DFT results

Tl3VSe4 (thallium vanadium selenide) (space group I-43m, No. 217) by DFT-r2SCAN -> ρ 6.794 g/cm³, average nearest-neighbor distance 2.624 angstrom, a-axis lattice constant 7.825 angstrom, nearest-neighbor distance averaged over Se atoms 2.282 angstrom
SrZnPd2Ga intermetallic (space group I-4m2, No. 119) by DFT-r2SCAN -> ρ 7.204 g/cm³, average nearest-neighbor distance 2.697 angstrom, a-axis lattice constant 4.322 angstrom, c 10.75 angstrom, avg. NN distance at the Zn site (4 neighbors) 2.535 angstrom
Cd4Mg3Se2Te5 (space group R3m, No. 160) by DFT-r2SCAN -> ρ 4.802 g/cm³, average nearest-neighbor distance 2.730 angstrom, a-axis lattice constant 4.518 angstrom, c 77.37 angstrom, avg. NN distance at the Cd site (4 neighbors) 2.787 angstrom
NbPdSi (niobium palladium silicide) (space group I4mm, No. 107) by DFT-r2SCAN -> ρ 8.421 g/cm³, average nearest-neighbor distance 2.559 angstrom, a-axis lattice constant 2.935 angstrom, c 10.41 angstrom, avg. NN distance at the Si site (12 neighbors) 2.713 angstrom
Sc3ZrTi2Co6 intermetallic (space group Cmmm, No. 65) by DFT-r2SCAN (remark: doubtful) -> ρ 6.243 g/cm³, average nearest-neighbor distance 2.615 angstrom, a-axis lattice constant 4.370 angstrom, b lattice parameter 13.12 angstrom, c 6.265 angstrom, mean Ti–neighbor distance (8 nearest neighbors) 2.614 angstrom
PtAl7 intermetallic (space group C2/m, No. 12) by DFT-r2SCAN -> ρ 5.190 g/cm³, average nearest-neighbor distance 2.741 angstrom, a-axis lattice constant 9.753 angstrom, b lattice parameter 5.589 angstrom, c 4.780 angstrom, lattice angle β of the conventional cell 109.5 °
CO2 (space group C2, No. 5) by DFT-PBEsol -> ρ 2.657 g/cm³, average nearest-neighbor distance 1.384 angstrom, a-axis lattice constant 6.053 angstrom, b lattice parameter 9.970 angstrom, c 4.000 angstrom, lattice angle β of the conventional cell 114.3 °; vs experiment: CO2 (dry ice, Pa-3): density = 1560 kg/m³
NaRhTe2 (sodium rhodium telluride) (space group R-3m, No. 166) by DFT-r2SCAN -> ρ 6.249 g/cm³, average nearest-neighbor distance 2.826 angstrom, a-axis lattice constant 4.038 angstrom, c 21.51 angstrom, avg. NN distance at the Na site (6 neighbors) 3.237 angstrom
Cs2Rb3LiF6 (space group C2) by DFT-r2SCAN -> ρ 3.933 g/cm³, average nearest-neighbor distance 2.404 angstrom, a-axis lattice constant 6.522 angstrom, b lattice parameter 13.22 angstrom, c 6.517 angstrom, lattice angle β of the conventional cell 104.9 °
MgSbS2Br (space group C2/m, No. 12) by DFT-HSE06 -> ρ 4.027 g/cm³, average nearest-neighbor distance 2.536 angstrom, a-axis lattice constant 12.80 angstrom, b lattice parameter 3.826 angstrom, c 9.772 angstrom, lattice angle β of the conventional cell 91.61 °
TiNbC (titanium niobium carbide) (space group I41md, No. 109) by DFT-r2SCAN -> ρ 6.210 g/cm³, average nearest-neighbor distance 2.134 angstrom, a-axis lattice constant 6.122 angstrom, c 8.721 angstrom, avg. NN distance at the Nb site (3 neighbors) 2.191 angstrom
CaAu3B (calcium gold boride) (space group P-6m2, No. 187) by DFT-r2SCAN -> ρ 11.92 g/cm³, average nearest-neighbor distance 2.504 angstrom, a-axis lattice constant 5.592 angstrom, c 3.302 angstrom, avg. NN distance at the Au site (2 neighbors) 2.323 angstrom
SnSi7 (tin silicide) (space group Amm2, No. 38) by DFT-r2SCAN -> ρ 3.011 g/cm³, average nearest-neighbor distance 2.381 angstrom, a-axis lattice constant 3.940 angstrom, b lattice parameter 7.895 angstrom, c 11.18 angstrom, avg. NN distance at the Sn site (4 neighbors) 2.521 angstrom
full-Heusler TaFe2Al (space group Fm-3m, No. 225) by DFT-r2SCAN -> ρ 10.51 g/cm³, average nearest-neighbor distance 2.540 angstrom, a-axis lattice constant 5.867 angstrom, avg. NN distance at the Ta site (8 neighbors) 2.540 angstrom
Sr2Ge3Al (space group P-6m2, No. 187) by DFT-r2SCAN -> ρ 4.566 g/cm³, average nearest-neighbor distance 2.796 angstrom, a-axis lattice constant 4.360 angstrom, c 9.282 angstrom, avg. NN distance at the Ge site (3 neighbors) 2.517 angstrom
Sn3Si2C (space group Cm, No. 8) by DFT-r2SCAN -> ρ 5.187 g/cm³, average nearest-neighbor distance 2.193 angstrom, mean Sn–neighbor distance (2 nearest neighbors) 2.505 angstrom
WNb4 intermetallic (space group C2/m, No. 12) by DFT-r2SCAN -> ρ 10.54 g/cm³, average nearest-neighbor distance 2.799 angstrom, a-axis lattice constant 13.48 angstrom, b lattice parameter 4.623 angstrom, c 2.835 angstrom, lattice angle β of the conventional cell 98.03 °
In2Al5As6Bi (space group R3m, No. 160) by DFT-r2SCAN -> ρ 4.758 g/cm³, average nearest-neighbor distance 2.512 angstrom, a-axis lattice constant 4.141 angstrom, c 72.12 angstrom, avg. NN distance at the Bi site (4 neighbors) 2.770 angstrom
pyrite-type MgO2, -0.5% biaxial strain in the (001) plane by DFT-r2SCAN -> ρ 3.334 g/cm³, average nearest-neighbor distance 1.681 angstrom, shortest Mg–X distance (X in the first shell) 2.069 angstrom, largest Mg–ligand distance in the first coordination shell 2.081 angstrom, (001) out-of-plane strain 0.300 %; vs experiment: unstrained MgO2 (Pa-3): density = 3.3 g/cm³
Mn4Fe2AlPb intermetallic (space group I4/mmm, No. 139) by DFT-PBEsol -> ρ 9.080 g/cm³, average nearest-neighbor distance 2.603 angstrom, mean Pb–neighbor distance (12 nearest neighbors) 2.638 angstrom, mean Al–neighbor distance (12 nearest neighbors) 2.638 angstrom
RuPt intermetallic (space group P4/mmm, No. 123) by DFT-PBEsol -> ρ 17.41 g/cm³, average nearest-neighbor distance 2.700 angstrom, mean Pt–neighbor distance (12 nearest neighbors) 2.713 angstrom, mean Ru–neighbor distance (12 nearest neighbors) 2.713 angstrom
Cu3PtCd8 (space group Pm-3m) by DFT-r2SCAN -> ρ 8.698 g/cm³, average nearest-neighbor distance 2.703 angstrom, a-axis lattice constant 6.260 angstrom, mean Pt–neighbor distance (8 nearest neighbors) 2.746 angstrom, mean Cu–neighbor distance (8 nearest neighbors) 2.699 angstrom
WNi3 intermetallic (space group Pm-3n, No. 223) by DFT-r2SCAN -> ρ 12.70 g/cm³, average nearest-neighbor distance 2.342 angstrom, a-axis lattice constant 4.549 angstrom, minimum distance from W to any other atom 2.543 angstrom
Sr4GeTe5 (space group I4/mmm, No. 139) by DFT-r2SCAN -> ρ 4.921 g/cm³, average nearest-neighbor distance 3.224 angstrom, a-axis lattice constant 4.660 angstrom, c 32.98 angstrom, avg. NN distance at the Ge site (6 neighbors) 3.238 angstrom